a single Cu adatom on Ta(110) under 1.5% of biaxial compression
functional: RPBE
remark: not checked against measurements
hopping barrier along the easiest diffusion direction: 0.275 eV

Zn adatom on W(110)
functional: RPBE//rev-vdW-DF2
remark: the same calculation in rev-vdW-DF2 missed its lab check
adsorption energy E_ads (negative = bound): -1.15 eV
formation energy relative to Zn(s): -0.42 eV

gaseous TiBr4, name: titanium tetrabromide
functional: ωB97M-V//ωB97X-D3(BJ)
VIE: 10.66 eV

bare Cu(111) surface, NH3 adsorbed on a full inhibitor layer of aniline (bound by aniline → C6H6N* + ½ H2; 5.4 per nm²), 1.48 nm² supercell
functional: optB88-vdW//r2SCAN+rVV10
remark: r2SCAN+rVV10 missed its lab check on layers' densities and losses; the reference surface relaxed to a lower form
molecular ΔE_ads (negative for binding): -0.09 eV

dissociation of adsorbed Mo(NH)F₂ into adsorbed Mo(NH)F and F on Mo/N-terminated β-Mo₂N(001)
functional: RPBE//rev-vdW-DF2
forward barrier E_a,fwd, referenced to the adsorbed reactant: 0.56 eV

reaction Cu(acac)2* → Cu(acac)* + acac* on Al-terminated θ-CuAl2(001) precovered with 2.7 C2H5 per nm², 1.83 nm² cell, acac: acetylacetonate
functional: harmonic transition-state theory on optB88-vdW//rev-vdW-DF2
remark: the same calculation in rev-vdW-DF2 missed its lab check on clean surfaces' barriers; the saddle has no imaginary mode on a rigid slab; the surface itself rearranges; may be too fast, as any rise to the separated fragments isn't counted
decadic logarithm of the reactive sticking coefficient at 300 °C in the absence of blocking by the layer: 0.0

2H polytype of MoTe₂ (P63/mmc) with tantalum replacing 12.5% of the molybdenum (1.6×10²¹ dopant atoms per cm³), bulk layered host at its undoped r2SCAN+rVV10 lattice constants, regularly spaced neutral dopants, without spin-orbit effects
functional: LAK on r2SCAN+rVV10 geometries
remark: the same calculation in HSE06 missed its lab check
calculated doping-induced band gap change between the host-like band edges: -0.052 eV

wurtzite AlN with Zn on 16.7% of the cation sites and Hf on 16.7% of the cation sites, (0001) film at -1% biaxial strain, one quasi-random Al32Zn8Hf8N48 cell
functional: r2SCAN+rVV10
remark: not checked against measurements
a-axis lattice constant: 3.181 Å
cell length c: 5.100 Å

cubic indium phosphide [F4̄3m], Zr substituting for In at the (111) coherent twin boundary, rotational twin, defect charge q = +1
functional: HSE06 on r2SCAN geometries (VASP)
remark: not checked against measurements; uncertain by about 0.005 eV from the potential step across the fault
dopant segregation energy at the site closest to the fault plane, taken from the side of the polar fault with the lower dopant energy, negative values meaning segregation is favored: -0.041 eV

SiO₂(101) surface (α-cristobalite) bearing 4.9 OH/nm² as single silanols, reaction O-Zr(C5H5)(NMe2)2* + O3 → O-Zr(NMe2)2(C5H5O3)* (oxidant's insertion; following O-H* + ZrCp(NMe2)3 → O-Zr(C5H5)(NMe2)2* + HNMe2; the grafted Zr is bonded to one O of the surface), 1.63 nm² surface cell
functional: transition-state theory on HSE06-D3(BJ)//r2SCAN+rVV10
remark: not checked against measurements; an electron probably moves on adsorption; one determinant describes ozone poorly; the surface has already gained unpaired spins
log10 of the rate coefficient in s⁻¹ for crossing the barrier out of the adsorbed state at 100 °C: -1.2
log10 of the rate coefficient in s⁻¹ for crossing the barrier out of the adsorbed state at 200 °C: 1.5
log10 of the rate coefficient in s⁻¹ for crossing the barrier out of the adsorbed state at 300 °C: 3.2
log10 of the rate coefficient in s⁻¹ for crossing the barrier out of the adsorbed state at 400 °C: 4.5

Al(N(CH3)2)(acac) adsorbed on Al/Rh-terminated RhAl(110), acac: acetylacetonate
functional: RPBE//rev-vdW-DF2
remark: the same calculation in rev-vdW-DF2 missed its lab check
ΔE_f (vs. Al(s), CH₄(g), H₂O(g), NH₃(g), H₂(g)): 5.73 eV

cubic ruthenium aluminide [Pm3̄m], suspended (110)-oriented film, 0.84 nm in thickness,, 4-atomic-layer-thick film
functional: DFT-r2SCAN
remark: not checked against measurements; magnetic here, unlike the bulk, perhaps spuriously
energy per atom relative to the bulk crystal at 0 K: 0.475 eV/atom
excess energy per unit nominal surface area at 0 K: 2.42 J/m2